Relaxed structures from a DFT study of one C atom on free-standing pristine monolayer 1H-MoS2

They can include metastable forms, forms that only their symmetry keeps from distorting, and reference structures, such as a clean host or a free molecule. Many lattices were held, and may come from another functional. Learned potentials proposed many of the starting structures, and made any amorphous part.

A sheet (1 C, 27 Mo and 54 S atoms, net moment 2 μB), relaxed in r2SCAN+rVV10:
82
Lattice="14.2902 8.2505 0 -14.2902 8.2505 0 0 0 17" pbc="T T F"
S -1.567 0.905 6.128
S -6.336 3.657 6.101
S -3.16 3.663 6.095
S 0.023 3.662 6.099
S 3.196 3.655 6.107
S -11.097 6.407 6.108
S -7.923 6.407 6.104
S -4.748 6.41 6.1
S -1.568 6.404 6.103
S 1.609 6.407 6.103
S 4.782 6.405 6.103
S 7.958 6.406 6.104
S -12.674 9.154 6.102
S -9.506 9.156 6.106
S -6.334 9.157 6.103
S -3.157 9.156 6.101
S 0.019 9.155 6.102
S 3.194 9.156 6.103
S 6.365 9.156 6.101
S 9.537 9.154 6.095
S -7.921 11.907 6.105
S -4.747 11.904 6.102
S -1.568 11.905 6.103
S 1.609 11.904 6.104
S 4.78 11.908 6.103
S -3.162 14.65 6.096
S 0.025 14.65 6.099
Mo -3.183 1.837 7.655
Mo 0.044 1.837 7.66
Mo -7.923 4.574 7.662
Mo -4.746 4.577 7.659
Mo -1.569 4.569 7.662
Mo 1.607 4.576 7.664
Mo 4.783 4.574 7.665
Mo -12.686 7.323 7.667
Mo -9.508 7.323 7.666
Mo -6.334 7.323 7.662
Mo -3.158 7.323 7.66
Mo 0.02 7.323 7.662
Mo 3.195 7.323 7.663
Mo 6.369 7.323 7.662
Mo 9.548 7.324 7.661
Mo -11.092 10.071 7.667
Mo -7.919 10.074 7.665
Mo -4.745 10.071 7.661
Mo -1.569 10.071 7.661
Mo 1.606 10.072 7.662
Mo 4.78 10.074 7.662
Mo 7.953 10.071 7.659
Mo -6.332 12.822 7.663
Mo -3.16 12.82 7.661
Mo 0.022 12.82 7.663
Mo 3.194 12.823 7.665
Mo -1.569 15.543 7.657
S -6.334 3.657 9.219
S -3.163 3.663 9.223
S 0.023 3.663 9.227
S 3.196 3.658 9.225
S -11.097 6.406 9.225
S -7.92 6.406 9.223
S -4.746 6.408 9.22
S -1.57 6.405 9.22
S 1.608 6.409 9.223
S 4.782 6.407 9.223
S 7.959 6.407 9.221
S -12.676 9.156 9.229
S -9.504 9.156 9.226
S -6.331 9.156 9.222
S -3.157 9.155 9.221
S 0.018 9.155 9.222
S 3.194 9.156 9.222
S 6.367 9.157 9.221
S 9.536 9.157 9.223
S 12.718 9.155 9.221
S -7.919 11.907 9.224
S -4.746 11.903 9.222
S -1.57 11.903 9.221
S 1.607 11.903 9.224
S 4.782 11.906 9.223
S -3.161 14.648 9.224
S 0.021 14.647 9.226
C 12.705 9.154 10.905

A sheet (1 C, 27 Mo and 54 S atoms, net moment 2 μB), relaxed in r2SCAN+rVV10:
82
Lattice="14.2902 8.2505 0 -14.2902 8.2505 0 0 0 17" pbc="T T F"
S -3.346 14.532 6.638
S -1.548 1.034 6.809
S -6.358 3.692 6.836
S -3.172 3.727 6.816
S 6.319 3.65 6.834
S 4.707 6.417 6.841
S 7.84 6.388 6.772
S 6.304 9.184 6.819
S 9.483 9.178 6.759
S -4.786 11.872 6.832
S 0.021 3.647 6.919
S 3.16 3.658 6.889
S -11.143 6.444 6.949
S -7.938 6.422 6.869
S -4.753 6.431 6.859
S -1.575 6.413 6.89
S 1.564 6.409 6.894
S -9.521 9.161 6.881
S -6.348 9.155 6.853
S -3.157 9.166 6.875
S 0 9.176 6.906
S 3.139 9.182 6.882
S -1.543 11.925 6.901
S 1.568 11.949 6.942
S 4.735 11.941 6.882
S -12.679 9.15 6.972
S 0.003 14.692 7.005
Mo 12.357 7.376 8.184
Mo -3.212 1.873 8.298
Mo 9.446 7.297 8.293
Mo -7.934 4.585 8.42
Mo -4.759 4.59 8.404
Mo -1.587 4.571 8.443
Mo 4.758 4.592 8.413
Mo 7.907 4.579 8.369
Mo -6.34 7.332 8.423
Mo -3.172 7.332 8.435
Mo 3.157 7.337 8.434
Mo 6.311 7.337 8.37
Mo -7.925 10.084 8.417
Mo -4.77 10.07 8.414
Mo 4.752 10.089 8.419
Mo 7.922 10.081 8.357
Mo -3.209 12.821 8.376
Mo 0.062 1.836 8.498
Mo 1.587 4.585 8.468
Mo -9.492 7.338 8.457
Mo -0.006 7.336 8.46
Mo -11.06 10.099 8.477
Mo -1.595 10.09 8.454
Mo 1.582 10.092 8.473
Mo -0.001 12.838 8.523
Mo 3.186 12.849 8.483
Mo -12.633 7.347 8.617
C -0.45 15.856 9.574
S 7.906 6.423 9.908
S 11.005 6.42 9.887
S 9.528 9.138 9.867
S 6.362 9.162 9.94
S -4.794 11.924 9.942
S 7.951 11.89 9.948
S -3.184 3.61 9.959
S -0.006 3.677 10.033
S 3.211 3.703 10.013
S 6.358 3.68 9.962
S -7.896 6.403 9.995
S -4.758 6.405 9.983
S -1.6 6.406 10.005
S 1.587 6.427 10.016
S 4.766 6.429 9.968
S -9.459 9.177 10.013
S -6.341 9.167 9.981
S -3.192 9.166 9.995
S -0.015 9.169 10.023
S 3.188 9.164 10.001
S -1.645 11.935 10.004
S 4.794 11.903 10
S 1.73 1.011 10.109
S -10.987 6.411 10.075
S 12.882 8.937 10.108
S 1.612 11.902 10.056
S 0.28 14.546 10.362

A sheet (1 C, 27 Mo and 54 S atoms, net moment 2 μB), relaxed in r2SCAN+rVV10:
82
Lattice="14.2902 8.2505 0 -14.2902 8.2505 0 0 0 17" pbc="T T F"
S 10.759 6.213 6.635
S 7.799 6.392 6.941
S -4.855 11.81 6.941
S -1.51 1.014 7.006
S 6.299 3.638 7.007
S 4.711 6.434 7.033
S -6.363 9.114 7.032
S -3.159 9.134 7.031
S 6.331 9.199 7.031
S 9.54 9.213 6.987
S -1.542 11.906 6.986
S 0.123 14.688 7.005
S 1.636 0.946 7.123
S -6.335 3.685 7.062
S -3.143 3.652 7.081
S 0.037 3.658 7.109
S 3.174 3.683 7.065
S -7.93 6.406 7.074
S -4.742 6.389 7.071
S -1.566 6.396 7.081
S 1.582 6.431 7.075
S -11.104 6.455 7.108
S -9.515 9.159 7.064
S 0.024 9.172 7.061
S 3.162 9.2 7.071
S 4.756 11.947 7.08
S 1.591 11.954 7.079
Mo 12.403 7.161 8.059
Mo 9.439 7.293 8.422
Mo -3.255 12.779 8.422
Mo 7.9 4.561 8.52
Mo -7.926 4.582 8.636
Mo -4.737 4.563 8.637
Mo 1.608 4.61 8.648
Mo 4.764 4.603 8.599
Mo -9.494 7.339 8.647
Mo -6.335 7.313 8.624
Mo -3.16 7.324 8.62
Mo 0.005 7.347 8.636
Mo 6.313 7.341 8.566
Mo 3.166 7.359 8.625
Mo -4.777 10.048 8.566
Mo 11.164 10.042 8.594
Mo -7.923 10.076 8.598
Mo -1.587 10.097 8.579
Mo 1.583 10.118 8.637
Mo 4.762 10.103 8.62
Mo 7.95 10.079 8.58
Mo -0.012 12.899 8.592
Mo 0.096 1.863 8.704
Mo 3.24 1.871 8.652
Mo -1.561 4.569 8.651
Mo -12.629 7.403 8.703
Mo 3.176 12.866 8.65
C 13.608 7.857 9.597
S 11.077 6.395 9.884
S 6.371 3.679 10.136
S 7.934 6.405 10.066
S 9.542 9.076 10.076
S -3.173 9.186 10.146
S 6.368 9.161 10.146
S -4.776 11.919 10.066
S -1.658 11.977 10.074
S -3.149 3.605 10.191
S 0.045 3.713 10.231
S 3.222 3.717 10.197
S -11.052 6.434 10.229
S -7.905 6.408 10.2
S -4.739 6.406 10.187
S -1.581 6.422 10.195
S 4.771 6.437 10.162
S 1.596 6.452 10.201
S -9.461 9.183 10.197
S -6.331 9.165 10.161
S -0.021 9.203 10.177
S 3.177 9.195 10.187
S 4.77 11.922 10.195
S 7.958 11.883 10.177
S 1.548 11.973 10.19
S 1.743 1.006 10.27
S -1.442 0.956 10.365
S 0.107 14.774 10.363

A sheet (1 C, 27 Mo and 54 S atoms), relaxed in r2SCAN+rVV10:
82
Lattice="14.2902 8.2505 0 -14.2902 8.2505 0 0 0 17" pbc="T T F"
S 1.627 0.94 6.948
S -6.34 3.66 6.94
S -3.174 3.682 6.945
S 3.171 3.682 6.944
S 6.337 3.661 6.939
S -0.002 3.764 6.884
S -11.029 6.368 6.884
S -7.912 6.405 6.939
S -4.756 6.42 6.937
S -1.592 6.447 6.94
S 1.589 6.447 6.94
S 4.754 6.42 6.938
S 7.909 6.406 6.939
S 11.026 6.368 6.883
S -9.516 9.158 6.944
S -6.354 9.159 6.937
S -3.183 9.173 6.937
S -0.001 9.182 6.941
S 3.18 9.173 6.938
S 6.351 9.16 6.938
S 9.513 9.158 6.944
S 12.66 9.19 6.948
S -4.789 11.9 6.939
S -1.604 11.913 6.945
S 1.601 11.913 6.945
S 4.787 11.9 6.94
S -0.002 14.622 6.948
Mo -3.205 1.849 8.5
Mo 3.202 1.849 8.5
Mo -0.002 2.028 8.5
Mo -7.921 4.574 8.5
Mo -4.759 4.591 8.5
Mo -1.579 4.619 8.5
Mo 1.576 4.619 8.5
Mo 4.756 4.592 8.5
Mo 7.919 4.574 8.499
Mo -12.533 7.236 8.5
Mo 12.53 7.235 8.5
Mo -9.501 7.308 8.5
Mo -6.339 7.33 8.5
Mo -3.179 7.347 8.5
Mo 3.177 7.347 8.501
Mo 6.336 7.331 8.5
Mo 9.498 7.308 8.5
Mo -0.002 7.355 8.501
C 14.288 8.249 8.5
Mo -7.936 10.076 8.499
Mo -4.775 10.075 8.5
Mo -1.599 10.085 8.5
Mo 1.596 10.085 8.501
Mo 4.772 10.075 8.501
Mo 7.933 10.076 8.5
Mo -3.214 12.825 8.5
Mo -0.002 12.804 8.5
Mo 3.21 12.825 8.501
S 1.627 0.94 10.052
S -6.34 3.66 10.06
S -3.175 3.682 10.056
S 3.171 3.682 10.056
S 6.338 3.66 10.059
S -0.002 3.764 10.117
S -11.029 6.369 10.117
S -7.912 6.406 10.061
S -4.757 6.42 10.063
S -1.592 6.447 10.061
S 1.589 6.447 10.061
S 4.754 6.42 10.063
S 7.909 6.406 10.061
S 11.026 6.368 10.117
S -9.515 9.158 10.056
S -6.354 9.16 10.062
S -3.183 9.173 10.063
S -0.002 9.182 10.06
S 3.18 9.173 10.063
S 6.352 9.159 10.063
S 9.513 9.157 10.056
S 12.66 9.19 10.052
S -4.79 11.9 10.06
S -1.604 11.913 10.056
S 1.601 11.913 10.056
S 4.787 11.9 10.061
S -0.002 14.622 10.052

A sheet (1 C, 27 Mo and 54 S atoms, net moment 2 μB), relaxed in r2SCAN+rVV10:
82
Lattice="14.2902 8.2505 0 -14.2902 8.2505 0 0 0 17" pbc="T T F"
S 0.002 14.671 6.272
S -3.174 3.659 7.558
S 0 3.658 7.56
S 3.172 3.659 7.559
S 6.352 3.667 7.557
S -7.948 6.419 7.558
S -4.764 6.417 7.555
S -1.588 6.415 7.557
S 1.587 6.415 7.557
S 4.763 6.417 7.555
S 7.946 6.419 7.557
S -12.714 9.147 7.568
S 12.712 9.146 7.568
S -9.532 9.165 7.559
S -6.351 9.169 7.556
S -3.171 9.173 7.557
S -0.001 9.172 7.557
S 3.169 9.173 7.558
S 6.349 9.169 7.556
S 9.53 9.165 7.558
S -4.756 11.922 7.559
S -1.576 11.938 7.567
S 1.574 11.938 7.567
S 4.754 11.922 7.558
S 7.936 11.917 7.556
S -3.153 14.67 7.567
S 3.151 14.67 7.568
C -0.001 14.667 7.891
Mo -0.001 1.826 9.124
Mo -4.764 4.582 9.114
Mo -1.588 4.58 9.116
Mo 1.586 4.581 9.117
Mo 4.762 4.582 9.114
Mo 7.941 4.584 9.115
Mo -9.535 7.335 9.121
Mo -6.353 7.334 9.114
Mo -3.176 7.335 9.114
Mo -0.001 7.335 9.116
Mo 3.174 7.335 9.114
Mo 6.352 7.334 9.114
Mo 9.533 7.335 9.121
Mo -11.118 10.077 9.122
Mo -7.941 10.083 9.116
Mo -4.762 10.086 9.115
Mo -1.583 10.09 9.119
Mo 1.581 10.09 9.119
Mo 4.76 10.086 9.116
Mo 7.939 10.084 9.116
Mo 11.116 10.076 9.121
Mo -3.171 12.838 9.123
Mo 3.169 12.838 9.124
Mo 6.347 12.835 9.115
Mo -0.001 12.858 9.141
Mo -1.568 15.572 9.142
Mo 1.566 15.572 9.142
S 1.586 0.914 10.689
S -6.353 3.668 10.673
S -3.177 3.665 10.675
S -0.001 3.666 10.678
S 3.176 3.665 10.676
S 6.351 3.668 10.674
S -11.118 6.418 10.688
S -7.941 6.418 10.675
S -4.764 6.417 10.672
S -1.589 6.417 10.673
S 1.587 6.417 10.674
S 4.762 6.417 10.673
S 7.939 6.417 10.675
S 11.115 6.418 10.688
S -9.528 9.167 10.679
S -6.351 9.167 10.674
S -3.175 9.168 10.674
S -0.001 9.168 10.678
S 3.173 9.168 10.674
S 6.349 9.167 10.673
S 9.526 9.167 10.679
S 12.702 9.165 10.688
S -4.764 11.918 10.677
S -1.588 11.919 10.688
S 1.585 11.919 10.687
S 4.762 11.918 10.677
S -0.001 14.667 10.728

A sheet (1 C, 27 Mo and 54 S atoms), relaxed in r2SCAN+rVV10:
82
Lattice="14.2902 8.2505 0 -14.2902 8.2505 0 0 0 17" pbc="T T F"
S -1.589 0.944 6.408
S 1.586 0.944 6.408
S -3.179 3.681 6.439
S -0.001 3.689 6.431
S 3.177 3.68 6.439
S -9.525 9.169 6.445
S 9.523 9.169 6.445
S -3.189 14.649 6.443
S -0.001 14.622 6.432
S 3.187 14.649 6.444
S -6.353 3.675 6.453
S 6.351 3.675 6.453
S -7.939 6.422 6.457
S -4.766 6.428 6.454
S -1.588 6.435 6.451
S 1.587 6.435 6.452
S 4.763 6.428 6.455
S 7.937 6.422 6.457
S -6.351 9.176 6.46
S -3.176 9.184 6.471
S -0.001 9.191 6.477
S 3.174 9.184 6.471
S 6.348 9.176 6.46
S -4.761 11.924 6.47
S 4.759 11.924 6.471
S -1.553 11.951 6.547
S 1.551 11.951 6.547
Mo -3.171 1.841 7.99
Mo -0.001 1.848 7.978
Mo 3.169 1.841 7.99
Mo -7.934 4.591 8.019
Mo -4.761 4.59 8.008
Mo -1.588 4.593 7.999
Mo 1.586 4.592 8
Mo 4.759 4.59 8.009
Mo 7.932 4.591 8.019
Mo -9.536 7.339 8.009
Mo -6.355 7.341 8.016
Mo -3.179 7.339 8.017
Mo -0.001 7.341 8.02
Mo 3.177 7.339 8.018
Mo 6.353 7.34 8.017
Mo 9.533 7.339 8.008
Mo -12.714 7.354 7.955
Mo 12.711 7.354 7.955
Mo -7.946 10.09 8.011
Mo -4.771 10.091 8.028
Mo -1.599 10.081 8.045
Mo 1.598 10.081 8.045
Mo 4.769 10.091 8.028
Mo 7.943 10.09 8.011
Mo -3.19 12.845 8.047
Mo 3.188 12.845 8.047
Mo -0.001 12.89 8.174
C -0.002 14.892 9.173
S -1.575 0.912 9.54
S 1.572 0.912 9.54
S -6.341 3.672 9.572
S -3.168 3.666 9.56
S -0.001 3.666 9.553
S 3.166 3.666 9.56
S 6.339 3.672 9.572
S -7.948 6.429 9.575
S -4.767 6.418 9.573
S -1.59 6.414 9.571
S 1.588 6.414 9.572
S 4.765 6.417 9.574
S 7.945 6.429 9.574
S -11.154 6.451 9.568
S 11.152 6.45 9.568
S -9.543 9.177 9.562
S -6.365 9.172 9.578
S -3.196 9.157 9.592
S -0.001 9.157 9.6
S 3.194 9.157 9.592
S 6.363 9.172 9.578
S 9.541 9.176 9.562
S -4.788 11.926 9.593
S -1.665 11.874 9.623
S 1.662 11.875 9.623
S 4.786 11.926 9.594
S -0.002 14.062 10.592

A sheet (1 C, 27 Mo and 54 S atoms, net moment 2 μB), relaxed in r2SCAN+rVV10:
82
Lattice="14.2902 8.2505 0 -14.2902 8.2505 0 0 0 17" pbc="T T F"
S -1.589 1.091 6.785
S 10.963 6.329 6.787
S 0.151 14.58 6.786
S 1.611 0.93 6.957
S -6.358 3.678 6.992
S -3.191 3.687 6.971
S 0.015 3.687 6.97
S 3.182 3.679 6.99
S 6.352 3.668 6.997
S -11.09 6.419 6.971
S -7.935 6.42 7.003
S -4.768 6.418 7.003
S -1.589 6.417 6.996
S 1.592 6.419 7.003
S 4.761 6.421 7.004
S 7.914 6.42 6.973
S -9.513 9.167 6.99
S -6.349 9.163 7.003
S -3.183 9.156 6.993
S 0.007 9.156 6.993
S 3.174 9.163 7.004
S 6.337 9.167 6.993
S 9.502 9.18 6.96
S -4.773 11.894 6.974
S -1.588 11.889 6.961
S 1.598 11.894 6.973
S 4.763 11.917 6.997
Mo 12.702 7.334 7.929
Mo 0.001 1.825 8.491
Mo 3.183 1.838 8.537
Mo -1.588 4.57 8.538
Mo 7.951 4.59 8.541
Mo -12.71 7.339 8.492
Mo 9.533 7.339 8.494
Mo -1.588 10.074 8.54
Mo 7.93 10.088 8.54
Mo 11.113 10.075 8.492
Mo -3.167 12.837 8.495
Mo -0.009 12.837 8.494
Mo 3.164 12.841 8.54
Mo -7.943 4.586 8.559
Mo -4.763 4.58 8.556
Mo 1.588 4.58 8.554
Mo 4.767 4.586 8.558
Mo -9.53 7.335 8.555
Mo -6.351 7.334 8.567
Mo -3.176 7.329 8.559
Mo 0 7.329 8.559
Mo 3.175 7.334 8.567
Mo 6.354 7.336 8.557
Mo -7.935 10.086 8.558
Mo -4.761 10.085 8.557
Mo 1.585 10.086 8.557
Mo 4.759 10.086 8.56
C 12.701 7.332 9.995
S 1.58 0.913 10.062
S -3.164 3.627 10.09
S -0.01 3.627 10.089
S 3.177 3.66 10.111
S 6.366 3.675 10.111
S -7.947 6.418 10.12
S -4.76 6.41 10.121
S -1.588 6.398 10.111
S 1.584 6.409 10.121
S 4.77 6.417 10.122
S 7.978 6.427 10.093
S -9.532 9.172 10.111
S -6.348 9.173 10.121
S -3.17 9.167 10.114
S -0.006 9.167 10.114
S 3.171 9.173 10.122
S 6.355 9.172 10.114
S 9.534 9.164 10.064
S -4.735 11.945 10.093
S -1.588 11.925 10.065
S 1.56 11.946 10.092
S 4.748 11.927 10.111
S 7.937 11.912 10.113
S 3.137 14.679 10.09
S 11.162 6.444 10.215
S 12.702 9.109 10.212
S -0.048 14.695 10.215
